Simulation summary

formula  space group  theory  result
Rh2GeAs  Pmc21  r2SCAN  plasma frequency ω_p 3.63 eV; root mean square (RMS) electron velocity on the Fermi surface 6.91 ×10⁵ m/s; figure of merit ρ_0λ 26.1 ×10⁻¹⁶ Ω m²; lowest plasma frequency ω_p 2.73 eV; plasma frequency along the direction where it is highest 4.74 eV; resistivity × MFP along the best axis 15.3 ×10⁻¹⁶ Ω m²
Sr3HgPtO6  R-3c  HSE06  computed energy band gap 2.49 eV
Zn4(P2S6)3  C2/m  r²SCAN+rVV10  shear modulus G 9.1 GPa; Young's modulus (Y) 23.6 GPa; lateral contraction ratio ν 0.30; volumetric mass density 2.72 g/cc; bulk modulus under hydrostatic loading 17.9 GPa; universal anisotropy 7.2
Ca2LaCu2GaO7  P1  r2SCAN  mean atomic volume 12.7 A^3/atom
AlZr6N4  Cmcm  r2SCAN  mean atomic volume 14.4 A^3/atom
Bi2ZnTiO6  P4mm  r²SCAN+rVV10  average Bader volume of Bi 19.1 Å³; average Bader volume of Zn 9.6 Å³; average Bader volume of Ti 7.3 Å³; average Bader volume of O 13.0 Å³
Pd2CuSn  Pmma  r2SCAN  computed energy band gap 0.00 eV
HfMoCo4  F-43m  r2SCAN  absorption cross section per unit volume of a small sphere in water from 400 to 700 nm 10 μm²/μm³; absorption cross section per unit volume of a small sphere in water from 700 to 1350 nm 3.3 μm²/μm³
Pd6AlSb2  P-62m  r2SCAN  450 nm reflectance 53 %; 550 nm reflectance 61 %; 633 nm reflectance 59 %; 650 nm reflectance 58 %
NbMnAu2  P4/mmm  r2SCAN  formation energy -0.21 eV/atom
ScIrAl5  P4/mmm  r2SCAN  principal component of the electric field gradient at the scandium site -0.60 ×10²¹ V/m²; η_Q(Sc) 0.00; abs(C_Q) for Sc 3.19 MHz; frequency of the uppermost Sc NQR line 0.683 MHz
FeNiP6  C2/m  r2SCAN  formation energy -0.40 eV/atom
Nb2Co2Pt  P4/mbm  r2SCAN  plasma frequency ω_p 2.84 eV; root mean square (RMS) electron velocity on the Fermi surface 3.08 ×10⁵ m/s; figure of merit ρ_0λ 20.5 ×10⁻¹⁶ Ω m²; lowest plasma frequency ω_p 2.31 eV; plasma frequency along the direction where it is highest 3.68 eV; resistivity × MFP along the best axis 13.4 ×10⁻¹⁶ Ω m²
Mg5ZrAg6  Immm  r2SCAN  average Bader volume of Mg 6.4 Å³; average Bader volume of Zr 15.9 Å³; average Bader volume of Ag 29.1 Å³
KTl2GaCl6  P-3m1  HSE06  computed direct band gap 4.86 eV; computed band gap with SOC 4.50 eV; computed minimum vertical band gap in the presence of SOC 4.85 eV
Ba2NiAu6Ge  R-3m  r2SCAN  bare conduction-electron plasma energy E_p 3.96 eV; minimum Drude plasma frequency over polarization directions 3.58 eV; lowest plasmon frequency 9.72 eV; localized surface plasmon resonance quality factor −ε_1/ε_2 at 633 nm 0.09; absorptance averaged over the solar spectrum in the opaque limit 47 %; VLT (10 nm film) 36 %